| formula | symmetry | case | theory | result |
|---|---|---|---|---|
| (110)-oriented Heusler ScCu2In surface | Fm-3m | 11.2 Å thick | PBEsol | work function 4.11 eV |
| CuAu-ordered AlGaAs2 | - | - | r2SCAN | highest zone-center phonon frequency of the computed cell 374.5 cm-1; excess enthalpy over a mechanical mixture of F-43m GaAs and F-43m AlAs 4.118 meV per atom |